Simulation summary

1. trigonal SrCaAg2Bi2 (space group P3m1): DFT-HSE06 calculated minimum direct band gap 0.13 eV, calculated SOC-corrected band gap 0.00 eV
2. monoclinic C15H12O4 (space group P2_1): r²SCAN with spin–orbit coupling valence-band spin splitting 0.00 meV, energy separation of the spin-split conduction bands 0.00 meV
3. trigonal Rb3Na2PuF9 (space group P-3m1): r²SCAN+U width of the fully spin-polarized energy window below the VBM 0.00 eV, energy separation between the spin-up and spin-down conduction band minima 0.99 eV
4. orthorhombic FeSn2F11 (space group Ibam): r²SCAN+U shifted to the HSE06 gap refractive index along the a axis at 589 nm 1.53, refractive index at 589 nm for light polarized along b 1.57, nc(589 nm) 1.54
5. tetragonal Pd6GaGe (space group I-42m): DFT-r2SCAN EFG tensor eigenvalue Vzz for Ga -4.57 ×10²¹ V/m², asymmetry parameter of the electric field gradient at Ga 0.00, abs(CQ) for Ga 18.9 MHz, highest ν_NQR(Ga) 9.45 MHz, EFG tensor eigenvalue Vzz for Ge -6.00 ×10²¹ V/m², asymmetry parameter of the electric field gradient at Ge 0.00
6. triclinic C12H7ClFN3 (space group P-1): r²SCAN+rVV10 mean Bader basin volume V_Bader of C 9.8 Å³, mean Bader basin volume V_Bader of H 6.1 Å³, mean Bader basin volume V_Bader of N 13.3 Å³, mean Bader basin volume V_Bader of Cl 29.0 Å³, mean Bader basin volume V_Bader of F 16.3 Å³
7. tetragonal Y2MgPt3Si4 (space group P-4m2): DFT-r2SCAN bulk elastic modulus 140 GPa
8. rhombohedral ScIr3Si7 (space group R-3c): DFT-HSE06 calculated electronic band gap 0.0 eV
9. RaTeO3 (space group P21/m): DFT-r2SCAN me* 2.30 m₀
10. trigonal SbB2O4F (space group P3_2): r²SCAN with spin–orbit coupling valence-band spin splitting 0.00 meV, spin-splitting parameter α of the valence band 0.06 eV Å, energy separation of the spin-split conduction bands 96 meV
11. cubic ZnMnFe4O8 (space group F-43m): DFT-HSE06 calculated minimum direct band gap 1.95 eV
12. monoclinic CaB2O4 (space group Cc): DFT-r2SCAN effective electron mass at 6° to the [101] direction 1.5 m₀, effective electron mass at 11° to the [10−1] direction 8.3 m₀, me*[010] 11 m₀
13. NiPtCuSn (space group F-43m): DFT-r2SCAN ε2^inter(3 eV) 7.8, ε2^inter(5 eV) 9.3
14. C22H30CoN12O8 (space group P-1): r²SCAN+rVV10 formation enthalpy -0.3 eV per atom
15. cubic Ce3Pd20Ge6 (space group Fm-3m): DFT-r2SCAN formation enthalpy -0.7 eV per atom
16. cubic Ni8RhSe8 (space group Fm-3m): DFT-r2SCAN formation enthalpy -0.3 eV per atom
17. orthorhombic CuMgGeO4 (space group Imma): r²SCAN+U shortest Ge–O bond length 1.90 Å, shortest Cu–O bond length 1.98 Å, shortest Mg–O bond length 1.98 Å
18. Th2OsInPb (space group P21/m): DFT-r2SCAN formation enthalpy -0.4 eV per atom
19. monoclinic Ag4Cl6F (space group C2): r²SCAN+rVV10 EFG tensor eigenvalue Vzz for F -10.8 ×10²¹ V/m², asymmetry parameter of the electric field gradient at F 0.75
20. V2IrN (space group R3m): DFT-r2SCAN plasma frequency 4.65 eV, rms Fermi velocity ⟨v_F²⟩^(1/2) 3.62 ×10⁵ m/s, ρ·λ 8.88 ×10⁻¹⁶ Ω m², minimum plasma energy ħω_p 3.31 eV, highest plasma frequency ωp in any direction 5.19 eV, product of resistivity and electron mean free path along the most favourable axis 7.24 ×10⁻¹⁶ Ω m²
21. monoclinic Zr2GaGe (space group P2_1/m): DFT-r2SCAN shortest Ga–Ge bond length 2.58 Å, shortest Zr–Ga bond length 2.77 Å, shortest Zr–Ge bond length 2.78 Å
22. monoclinic Zr2Ni3Al9 (space group C2/c): DFT-r2SCAN cell volume per atom 15 Å³/atom
23. trigonal LuAgP2S6 (space group P-31c): DFT-HSE06 calculated electronic band gap 3.3 eV
24. Y4GaS3 (space group I4/mmm): DFT-r2SCAN formation enthalpy -1.9 eV per atom